compound; system; method; remark; result
uncovered (111) face of CoSi₂ with a terminal silicon–cobalt–silicon trilayer; "C atom (bonded to H and 2 C, and to Si of the surface; one of 2 alike) of intact adsorbed CpH, coverage = 0.91/nm2"; PBEsol ΔSCF on r2SCAN+rVV10 geometries; not checked against measurements; core-level C 1s binding-energy shift (relative to C bonded to H and 2 C in gaseous CpH, C-C 1.35 to 1.49 Å, after adding the adsorbate-free surface's work function) -1.01 eV
dimerized (100) face of Si₀.₅Ge₀.₅, each dimer carrying OH on its silicon atom and H on its germanium atom, with the OH groups zigzagging from side to side along the row; "C atom (in C5H13AlO; bonded to 3 H and Al; one of 2 alike) of reacted AlMe2(OiPr) (turned into C5H14AlO2 (with OH from the slab, on Si)), coverage = 0.82/nm2"; HSE06 ΔSCF on r2SCAN+rVV10 geometries; "not checked against measurements; one random arrangement of the alloy; other products may be lower"; C 1s core-electron binding energy shift (ΔCEBE) relative to C attached to 3 H and Al in an isolated (CH3)2AlOCH(CH3)2 molecule -1.77 eV
bare (111)-oriented copper surface; C atom (bonded to 2 F, and to 2 Cu of the surface) of intact adsorbed CF2, coverage = 1.14/nm2; RPBE ΔSCF on r2SCAN+rVV10 geometries; not checked against measurements; EB(C 1s) + Φ(adsorbate-free surface) − EB(C 1s of C bonded to 2 F in gas-phase CF₂) -6.91 eV
clean wurtzite ZnO(101̄0); "C atom (in C2H6Al; bonded to 3 H and Al) of the adsorbed product of the step AlMe3 → AlMe2* + Me*, coverage = 0.75/nm2"; PBEsol ΔSCF on r2SCAN+rVV10 geometries; "not checked against measurements; the product may have lower forms"; C 1s core-electron binding energy shift (ΔCEBE) relative to C attached to 3 H and Al in an isolated Al(CH3)3 molecule -0.84 eV
α-cristobalite SiO₂(101) with 4.9 Q³ silanols/nm²; "C atom (in C8H21N2Sn; bonded to 3 C and Sn) of the adsorbed product of the step O-H* + Sn(tBu)(NMe2)3 → O-Sn(tBu)(NMe2)2* + HNMe2, coverage = 0.61/nm2"; PBEsol ΔSCF on r2SCAN+rVV10 geometries; "not checked against measurements; the product may have lower forms"; core-level C 1s binding-energy shift (relative to C bonded to 3 C and Sn in gaseous Sn(tBu)(NMe2)3) 0.69 eV
bare (111)-oriented platinum surface; "C atom (in C11H10Co2O5; bonded to 2 C and 2 Co) of the adsorbed product of the step CCTBA → CO* + C11H10Co2O5* (CCTBA dissociates at its Co-C bond), coverage = 0.94/nm2"; RPBE ΔSCF on r2SCAN+rVV10 geometries; "not checked against measurements; the program warned about the relaxation's electronic state; the product may have lower forms"; core-level C 1s binding-energy shift (relative to C bonded to 2 C and 2 Co in gaseous CCTBA, after adding the adsorbate-free surface's work function) -1.33 eV
hydroxylated m-ZrO₂(1̄11) at a bridging OH coverage of 4.5 nm⁻²; "C atom (in C7H10NZr; bonded to 2 H, N and Zr) of the adsorbed product of the step O-Zr(C5H5)(NMe2)2* → O-Zr(C5H5)(NMeCH2)* + HNMe2 (earlier: ZrCp(NMe2)3 binds at O-H and loses NMe2 as HNMe2), coverage = 0.75/nm2"; HSE06 ΔSCF on r2SCAN+rVV10 geometries; "not checked against measurements; the product may have lower forms"; C 1s CLS w.r.t. C coordinated to 3 H and 1 N in the free CpZr(NMe2)3 molecule -2.75 eV
clean β-Si₃N₄(0001) slab; "C atom (bonded to 2 H, N and C; one of 6 alike) of intact adsorbed Ta(NtBu)(NEt2)3, coverage = 0.67/nm2"; HSE06 ΔSCF on r2SCAN+rVV10 geometries; "not checked against measurements; the surface is metastable, as it has a lower form"; core-level C 1s binding-energy shift (relative to C bonded to 2 H, N and C in gaseous Ta(NtBu)(NEt2)3, a mean over 6 such atoms) 0.84 eV